{"formula": "NaB2AsO6", "sg": "P1, #1", "xc": "DFT (r2SCAN)", "crystal density [g/cm³]": 3.24, "E_compound − E_competing phases [meV/atom]": 29, "atomization energy per atom [eV atom⁻¹]": 5.42}
{"formula": "H2IBrO2", "sg": "P-1, #2", "xc": "PBE+D3", "crystal density [g/cm³]": 3.41}
{"formula": "LiBaAs", "sg": "P63/mmc", "xc": "DFT (PBE)", "crystal density [g/cm³]": 4.41, "E_compound − E_competing phases [meV/atom]": -66, "atomization energy per atom [eV atom⁻¹]": 3.16}
{"formula": "Sb2Te2S", "sg": "R-3m, #166", "xc": "r2SCAN+D4", "crystal density [g/cm³]": 5.84, "E_compound − E_competing phases [meV/atom]": 3}